First-principles data

RPA+ on r2SCAN's orbitals gives migration of the aluminum interstitial in hexagonal La₂O₃ (q=+1) (remark: The lowest form's or the saddle's largest moves, in the smaller cell and then in HSE06, add up to over 0.8 Å, so HSE06's value is less sure; this method missed its lab check) a migration barrier (within the (0 0 1) plane) of 1.02 eV.

RPA+ on HSE06's orbitals gives migration of the boron interstitial in ordered zinc blende GaInAs₂ (q=+1) (remark: The program warned of gap_may_close) a migration barrier (within the (0 0 1) plane) of 1.00 eV.

hybrid DFT (HSE06) predicts that Sn migration by the vacancy mechanism in GaAs (F-43m) (zinc-blende, on Ga's site, paired with a vacancy of Ga, charge -2) has a migration barrier (in all three dimensions) of 2.19 eV and a top of the highest hop in which the guest moves of 1.97 eV.

r2SCAN on a learned potential's paths predicts that molybdenum vacancy hopping in Cr3Si-type AlMo₃ (path: the easiest) has a migration barrier of 1.55 eV.